Task: estimate the DFT-HSE06 result for CsCu3Te2 in P-3m1.
Answer: theoretical electronic band gap 2.15 eV

Task: estimate the DD-r²SCANH with spin-orbit coupling result for Pb2Th5O12 in C2/m.
Answer: theoretical electronic band gap 4.10 eV